FOSc (R-3m); r²SCAN; computed band-gap energy: 4.9 eV